Simulation summary

Task: estimate the harmonic transition-state theory on optB88-vdW//rev-vdW-DF2 result for the reaction Ru(CH2CHCH2)2(cod)* → Ru(CH2CHCH2)(CH2CHCH)(cod)* + H* on Ru(0001) (cod: 1,5-cyclooctadiene) (remark: the same calculation in rev-vdW-DF2 missed its lab check on barriers; it probably has a faster way to split).
Answer: decadic logarithm of the forward rate coefficient in s⁻¹ at 200 °C 11.3, decadic logarithm of the forward rate coefficient in s⁻¹ at 300 °C 11.6, decadic logarithm of the forward rate coefficient in s⁻¹ at 400 °C 11.8, common logarithm of the rate constant of the back reaction in s⁻¹ per site, at 300 °C and unit coverages -10.0 and log10 of the reaction probability per gas-surface collision at 300 °C 0.0

Q: What does scalar-relativistic PBE0 give for an isolated neutral Co–Br atom pair (lowest electronic state found, relative to the separate atoms) (remark: not checked against measurements)?
A: The interaction energy at a separation of 1.2 Å is 38.67 eV, the interaction energy at a separation of 1.3 Å is 23.52 eV, the interaction energy at a separation of 1.4 Å is 13.80 eV, the interaction energy at a separation of 1.5 Å is 7.491 eV, the interaction energy at a separation of 1.6 Å is 3.269 eV and the interaction energy at a separation of 1.8 Å is -1.176 eV.

Q: What does r²SCAN+rVV10 give for a shorted capacitor of wurtzite Al0.67Sc0.33N (0001) between Pt(111) electrodes (8 cation planes thick, ordered alloy with zigzag chains of the rarer cation, fcc Pt strained to fit the film, abrupt single-domain model, with 1/3 H added for each outermost cation at its top interface, polarized toward the top interface, planes counted from the interface that the polarization points away from) (remark: not checked against measurements)?
A: The average cation charge from Bader analysis in cation layer 7 is 2.23 e and the average cation charge from Bader analysis in cation layer 8 is 2.19 e.

Q: What does scalar-relativistic ωB97M-V give for an isolated neutral Rb–Ta atom pair (lowest electronic state found, head-on collision, by centre-of-mass energy) (remark: not checked against measurements; lacks spin-orbit coupling, which matters here)?
A: The closest-approach distance at 1 eV is 2.383 Å, the closest-approach distance at 3 eV is 2.103 Å, the closest-approach distance at 10 eV is 1.782 Å, the closest-approach distance at 30 eV is 1.498 Å and the closest-approach distance at 100 eV is 1.193 Å.

Task: estimate the PBE0-D3(BJ)//ωB97X-D3(BJ) result for the gas-phase dissociative electron attachment e⁻ + SnMeF3 → SnMeF2⁻ + F (remark: not checked against measurements).
Answer: 0 K thermochemical limit for the reaction 1.96 eV

Q: What does LAK on r²SCAN geometries give for an O atom (bonded to 2 Ga and 2 Zn; 3.18 Å from the defect) at interstitial H (charge -1; as H on metal; nearest metals Zn at 1.6 Å, Ga at 1.8 Å, Zn at 2.8 Å, Zn at 2.9 Å and Ga at 2.9 Å) in amorphous InGaZnO_x (In/Ga/Zn molar ratio 1/3/2) (remark: such values missed their lab check; a learned potential made the glass; usually not the lowest form at this charge)?
A: The C_Q(¹⁷O) is -2.28 MHz.

Task: estimate the LDA result for rocksalt MgO with 1 Mg replaced by Be in a supercell of 16 formula units ((001) film at -1% biaxial strain, space group Cm, pseudocubic axes a ≤ b, single domain at 0 K and fixed strain) (remark: the same calculation in r2SCAN+rVV10 missed its lab check; r2SCAN+rVV10 misses the rise in permittivity seen in real (Be,Mg)O films).
Answer: orientationally averaged static dielectric constant 10.0, out-of-plane static dielectric constant 10.8, static k-value in the a direction 9.59, b-axis static dielectric constant 9.59 and static dielectric constant along c 10.8

Task: estimate the ωB97M-V//ωB97X-D3(BJ) result for the electron-induced heterolytic cleavage YHCl2 → YCl2⁺ + H⁻ in the gas phase (remark: not checked against measurements).
Answer: 0 K thermochemical limit for the reaction 8.88 eV

Q: What does r²SCAN ΔSCF on r²SCAN+rVV10 geometries give for a surface Hf atom (bonded to 6 O, and to O of the adsorbate; 1.8 Å below the adsorbate-free surface's top heavy atom; one of 2 alike) beside reacted acetylacetone (enol) (split into C5H7O2 (on Hf) and H (on O)) on hydroxylated monoclinic HfO2(-111) surface (2.3 terminal OH/nm², 2.3 bridging OH/nm²) (coverage 0.76 per nm²) (remark: its lab check passed, but had no case like this; its calibration, in a metal, may not carry over; other products may be lower; less sure for a transition metal in a compound)?
A: The Hf 4f7/2 binding energy (referenced to the vacuum level of the adsorbate-free surface, calibrated to one measured line) is 21.45 eV.

Task: estimate the a collision-limit estimate on r²SCAN-D4//PBE0-D3(BJ) with Lindemann falloff result for the gas-phase reaction Al(C2H5)2I → Al(C2H5)(CH2)I + CH3 (remark: not checked against measurements).
Answer: upper-limit log10 k (k in s⁻¹) at 300 °C with 100 Pa of N2 as bath gas -9.2

Q: What does ωB97M-V//PBE0-D3(BJ) give for the gas-phase reaction MgCp2(NH3) → MgCp2 + NH3 (remark: not checked against measurements)?
A: The bond dissociation enthalpy at 298 K is 35.9 kJ/mol, the reaction free energy at 298 K and 1 bar is 3 kJ/mol, the reaction free energy at 500 K and 1 bar is -20 kJ/mol and the reaction free energy at 700 K and 1 bar is -44 kJ/mol.

Q: What does LAK on r²SCAN geometries give for an In atom (bonded to 5 O and 1 H; to 6 O without the defect; 2.08 Å from the defect) at an O vacancy holding one H (charge +1; as H on metal; the missing O was bonded to 2 In and 1 Ga; nearest metals In at 2.0 Å, In at 2.1 Å, Ga at 3.0 Å, In at 3.3 Å and Zn at 3.3 Å) in amorphous InGaZnO_x (In/Ga/Zn molar ratio 1/2/1) (remark: such values missed their lab check, which had only other elements; a learned potential made the glass)?
A: The ¹¹⁵In quadrupolar coupling constant C_Q is 103 MHz.

Q: What does HSE06 give for a copper atom occupying a zinc lattice site paired with the oxygen vacancy in ZnO (charge +2, spin 1/2, about Cs symmetry, nucleus: Zn with 4 O at 1.95 to 1.97 Å, 3.33 Å from the atom with the most spin, mean of 2 alike) (remark: the isotropic part lacks core polarization)?
A: The isotropic hyperfine coupling constant of ⁶⁷Zn is -1.44 MHz and the ⁶⁷Zn dipolar hyperfine coupling T (A∥ = a_iso + 2T) is 0.25 MHz.

Task: estimate the optB88-vdW//r²SCAN+rVV10 result for bis(cyclopentadienyl)ruthenium adsorbed on a full inhibitor layer of acetylacetone (enol) (bound by Hacac → C5H7O2* + ½ H2; 2.7 per nm²), less one molecule per cell, on bare copper(111) (1.48 nm² cell) (remark: not checked against measurements).
Answer: molecular adsorption energy (negative if bound) -1.12 eV

Task: estimate the r²SCAN+rVV10 on rescaled rev-vdW-DF2 geometries result for Ti in place of one Ta atom in the top plane of the Ta(110) surface (remark: the same calculation in rev-vdW-DF2 missed its lab check on pure metals).
Answer: E_sub (Ti replacing Ta, solid Ti and Ta as references) -0.16 eV and ΔE_seg (this site minus the equivalent site at 4.6 Å depth) -0.33 eV

Q: What does RPBE on r²SCAN+rVV10 geometries give for a tetragonal KNbO3(001) film (space group P4mm) between two short-circuited SrO-terminated SrVO3(001) electrodes (17 cation planes thick, ending in NbO2, cubic perovskite SrVO3 strained to fit the film, abrupt single-domain model) (remark: the same calculation in HSE06 missed its lab check; sensitive to the k-mesh; carriers spilled into the film in r2SCAN+rVV10, so barriers and fields reflect a pinned band edge, not the interface)?
A: The Φ_n (P pointing away from the interface) is -0.27 eV, the electron SBH at the interface on the head side of the polarization vector is -0.39 eV, the hole barrier Φ_h at the interface with negative bound polarization charge is 1.90 eV and the p-type Schottky barrier with polarisation pointing towards the interface is 2.03 eV.

Q: What does HSE06 give for a Ge dangling bond (backed by two Ge and one O) near the interface of Al2O3 on Ge(001) (0.9 Å into the Ge from interface 1, the upper (001) face of Ge against Al2O3, total charge 0, reaction: Ge• + H2 → Ge-H + H) (remark: one path at one site in one model; the released atom ends up bonded, not free; not checked against measurements)?
A: The ΔE‡ (forward) is 0.69 eV.

Task: estimate the B2GP-PLYP-D3(BJ)//ωB97X-D3(BJ) result for the gas-phase dipolar dissociation e⁻ + Rh(CO)3 → Rh(CO)2⁻ + CO⁺ + e⁻ (remark: not checked against measurements).
Answer: 0 K thermochemical limit for the reaction 12.95 eV

Task: estimate the PBEsol on HSE06 geometries result for the model's 8 Ga atoms bonded to three As and one O in the In0.5Ga0.5As in a stack of Al2O3 layer on the (110) surface of In0.5Ga0.5As (remark: atoms' shifts narrowly missed their lab check; one small model of the interface; the alloy is an ordered stand-in).
Answer: average initial-state binding-energy shift ΔE_B of the Ga 2p level from its mean in the interior of the In0.5Ga0.5As 0.02 eV, min. initial-state Ga 2p CLS (vs. In0.5Ga0.5As interior average) -0.31 eV and highest initial-state Ga 2p binding-energy shift ΔE_B, measured from the mean peak position inside the In0.5Ga0.5As 0.34 eV

Q: What does PBEsol give for B20 ReSi (r2SCAN structure)?
A: The Fermi velocity averaged over the Fermi surface is 3.41 ×10⁵ m/s.

Q: What does harmonic transition-state theory on RPBE//rev-vdW-DF2 give for the reaction SiH3F* → SiH2F* + H* on Ni-terminated δ-Ni2Si(100) (axes b < a < c) (remark: it probably has a faster way to split)?
A: The decadic logarithm of the forward rate coefficient in s⁻¹ at 200 °C is 11.4, the decadic logarithm of the forward rate coefficient in s⁻¹ at 300 °C is 11.7, the decadic logarithm of the forward rate coefficient in s⁻¹ at 400 °C is 12.0, the common logarithm of the rate constant of the back reaction in s⁻¹ per site, at 300 °C and unit coverages is 9.1 and the log10 of the reaction probability per gas-surface collision at 300 °C is 0.0.

Q: What does r2SCAN give for an O atom (bonded to 2 In and 1 Ga; 2.67 Å from the defect) at interstitial H (charge +1; as a hydroxyl; nearest metals In at 2.7 Å, In at 2.8 Å, In at 2.8 Å, In at 3.0 Å and In at 3.0 Å) in amorphous In-Ga oxide (In:Ga = 3:1) (remark: not checked against measurements; a learned potential made the glass; includes a lasting rearrangement of the glass; without the cell's charged background, about 0.2 eV higher per unit of positive charge; with the core hole its sign may differ)?
A: The initial-state chemical shift of the O 1s binding energy from its mean in the defect-free film is 0.10 eV and the initial-state ΔBE(O 1s) vs. the same atom without the defect is 0.34 eV.

Task: estimate the RPBE//rev-vdW-DF2 result for the reaction COOH* → CO* + OH* on Al/Sc-terminated Al3Sc(111) (remark: not checked against measurements).
Answer: ΔE_rxn (species adsorbed separately) -1.15 eV

Q: What does r²SCAN molecular dynamics give for a recoiling C atom in SiC (space group F-43m) (bonded to 4 Si, 184-atom cell at 0 K, kicked about 3° off [110], 33° from pointing at a bonded neighbour, on a line that passes 0.2 Å from the C atom 3.1 Å ahead, one trajectory after a recoil of 24.8 eV)?
A: The excess potential energy over the defect-free crystal at t = 23.71 fs is 17.56 eV, the excess potential energy over the defect-free crystal at t = 35.97 fs is 19.23 eV, the excess potential energy over the defect-free crystal at t = 54.97 fs is 19.97 eV, the excess potential energy over the defect-free crystal at t = 81.02 fs is 17.83 eV, the excess potential energy over the defect-free crystal at t = 121.04 fs is 16.73 eV and the excess potential energy over the defect-free crystal at t = 181.61 fs is 15.22 eV.